Simulation summary

1. rutile titanium(IV) oxide, complex formed by Mg incorporated on the Ti sublattice and an O vacancy (MgTi–VO), charge -1, spin 1/2, about C1 symmetry, nucleus: Ti with 6 O at 1.91 to 2.03 Å, 3.53 Å from the atom with the most spin, mean of 2 alike: DD-PBE0 on HSE06 geometries (remark: hardly checked against measurements for such a metal; much of the isotropic part may be the PAW potential's error; the orbital term is left out, and may be large) isotropic hyperfine parameter a for ⁴⁷Ti -1.81 MHz